Computed values

Compound & Symmetry & Case & Theory & Remark & E$_{f}$ [eV] \\
\hline
As$_{4}$In$_{7}$N$_{2}$P & Imm2, No. 44 & neutral vacant arsenic site (site 4 of 4), vs. pure elements, 28 atoms/cell & DFT-PBEsol & - & 1.6 \\
CGa$_{2}$NSc$_{4}$ & P$\bar{3}$m1, No. 164 & neutral gallium-on-scandium antisite (next to 3 C), vs. pure elements, 32 atoms/cell & optB88-vdW & doubtful: it includes the strain energy of another functional's geometry & 2.0 \\
SSb$_{2}$Te$_{2}$ & Cm, No. 8 & neutral vacant antimony site (site 4 of 4), vs. pure elements, 30 atoms/cell & HSE06+D3(BJ) & doubtful: it includes the strain energy of another functional's geometry & 2.3 \\
Cr$_{4}$CuS$_{8}$Zn & I$\bar{4}$m2, No. 119 & neutral vacant chromium site, vs. pure elements, 28 atoms/cell & DFT-r2SCAN & - & 5.0 \\
ClHSZr & R3m, No. 160 & neutral native chlorine interstitial, vs. pure elements, 28 atoms/cell & r2SCAN+rVV10 & doubtful: it includes the strain energy of another functional's geometry & 2.9 \\
Zr3Nb4N7 & Cm & neutral Zr vacancy (site 3 of 3), 42-atom cell, from the pure elements & MS-PBEl & doubtful: it includes the strain energy of another functional's geometry & 1.8 \\
sodalite-type Al$_{6}$Cd$_{4}$O$_{12}$S & - & neutral cadmium-on-aluminum antisite, vs. pure elements, 46 atoms/cell & SevenNet-l3i5 (machine-learned potential) & - & 7.4 \\
Bi$_{2}$RuZr$_{6}$ & P31m, No. 157 & neutral vacant bismuth site, vs. pure elements, 27 atoms/cell & DFT-PBEsol & - & 3.5 \\
In$_{2}$O$_{6}$SnSr & R3, No. 146 & neutral indium-on-tin antisite, vs. pure elements, 40 atoms/cell & SevenNet-l3i5 (machine-learned potential) & - & 1.4 \\
InSc & P4/mmm, No. 123 & neutral vacant scandium site, Sc-rich case, periodic cell with 32 atoms & DFT-r2SCAN & - & 1.4 \\
Al$_{3}$AuSr$_{2}$Zn$_{4}$ & P$\bar{4}$m2, No. 115 & neutral vacant aluminum site (4-fold site), vs. pure elements, 40 atoms/cell & DFT-PBEsol & - & 1.3 \\
La$_{4}$O$_{4}$Sb$_{3}$ & C2, No. 5 & neutral vacant lanthanum site (site 2 of 3), vs. pure elements, 33 atoms/cell & DFT-HSE06 & doubtful: it includes the strain energy of another functional's geometry & 6.7 \\
AlIn$_{3}$P$_{2}$Sb$_{2}$ & Fmm2, No. 42 & neutral native antimony interstitial, vs. pure elements, 32 atoms/cell & PET-OMat-S (machine-learned potential) & - & 2.3 \\
AuFe$_{2}$Rh & P4/mmm, No. 123 & neutral iron-on-rhodium antisite, vs. pure elements, 32 atoms/cell & DFT-r2SCAN & doubtful: the cells may differ in a second way, such as a distortion that only some of them made, so their differences needn't come from the stated change & 0.6 \\
AlAs$_{2}$Ga$_{5}$Sb$_{4}$ & Cm, No. 8 & neutral vacant antimony site (site 4 of 4), vs. pure elements, 36 atoms/cell & DFT-HSE06 & doubtful: it includes the strain energy of another functional's geometry & 3.0 \\
TiWP2 & P-3m1 & neutral Ti interstitial, 36-atom cell, from the pure elements & BEEF-vdW & - & 3.5 \\